Computed values

0.5 ML O(3-fold hollow)/Mo(110)-(2×1), surface Mo atom (bonded to O and 10 Mo, and to C of the adsorbate; 0.9 Å below the adsorbate-free surface's top heavy atom) beside intact adsorbed AlMe3, adsorbed at a surface density of 0.89 × 10¹⁴ per cm² by PBEsol ΔSCF on r2SCAN+rVV10 geometries (remark: its lab check passed, but had no case like this; at best metastable, as a reacted form is lower) → binding energy Eb of the molybdenum 3d5/2 level with respect to the Fermi energy after calibration to one experimental line 228.12 eV, Mo 3d5/2 CLS relative to the substrate component 0.23 eV